We ran r²SCAN on Rh6CaSbAs3 in P-6m2, #187 and found that its average Bader volume per Ca atom is 12.6 Å^3, its average Bader volume per Rh atom is 16.8 Å^3, its average Bader volume per Sb atom is 15.2 Å^3 and its average Bader volume per As atom is 16.6 Å^3.

When Cs2ThIBr5 in I4mm is calculated with r2SCAN+rVV10, the average Bader volume per Cs atom is 40.7 Å^3, the average Bader volume per Th atom is 21.0 Å^3, the average Bader volume per I atom is 48.9 Å^3 and the average Bader volume per Br atom is 41.4 Å^3.

When NiAg2F6 in P42/mnm, #136 is calculated with r2SCAN+U, the average Bader volume per Ag atom is 15.4 Å^3, the average Bader volume per Ni atom is 8.7 Å^3 and the average Bader volume per F atom is 13.4 Å^3.

We ran r²SCAN on AuPd2W in R-3m, #166 and found that its average Bader volume per W atom is 14.7 Å^3, its average Bader volume per Pd atom is 15.4 Å^3 and its average Bader volume per Au atom is 17.4 Å^3.

When La(OH)Br2 in P21/m is calculated with r2SCAN+rVV10, the average Bader volume per La atom is 20.3 Å^3, the average Bader volume per O atom is 14.6 Å^3, the average Bader volume per H atom is 2.1 Å^3 and the average Bader volume per Br atom is 33.1 Å^3.

When K2ThMo3O12 in C2/c is calculated with r²SCAN, the average Bader volume per K atom is 19.8 Å^3, the average Bader volume per Th atom is 17.4 Å^3, the average Bader volume per Mo atom is 10.0 Å^3 and the average Bader volume per O atom is 16.4 Å^3.

When C9H6O3OsTe in P21/c, #14 is calculated with r2SCAN+rVV10, the average Bader volume per Os atom is 17.2 Å^3, the average Bader volume per H atom is 7.1 Å^3, the average Bader volume per C atom is 11.2 Å^3, the average Bader volume per O atom is 19.5 Å^3 and the average Bader volume per Te atom is 34.9 Å^3.

When Ce3SrS6 in P21/m, #11 is calculated with r2SCAN+rVV10, the average Bader volume per Sr atom is 19.8 Å^3, the average Bader volume per Ce atom is 19.4 Å^3 and the average Bader volume per S atom is 30.0 Å^3.

When Fe4Y3Ge4 in C2/m, #12 is calculated with r²SCAN, the average Bader volume per Y atom is 15.2 Å^3, the average Bader volume per Fe atom is 14.8 Å^3 and the average Bader volume per Ge atom is 22.6 Å^3.

When Lu6SeO12 in R-3 is calculated with r²SCAN, the average Bader volume per Lu atom is 11.8 Å^3, the average Bader volume per Se atom is 6.8 Å^3 and the average Bader volume per O atom is 13.2 Å^3.

We ran r²SCAN on Ni2CeB2C in I4/mmm, #139 and found that its average Bader volume per Ce atom is 17.1 Å^3, its average Bader volume per Ni atom is 11.8 Å^3, its average Bader volume per B atom is 6.5 Å^3 and its average Bader volume per C atom is 13.0 Å^3.

We ran r2SCAN+U+rVV10 on SnTiTlCl6 in C2/c, #15 and found that its average Bader volume per Tl atom is 32.9 Å^3, its average Bader volume per Ti atom is 9.7 Å^3, its average Bader volume per Sn atom is 24.1 Å^3 and its average Bader volume per Cl atom is 31.5 Å^3.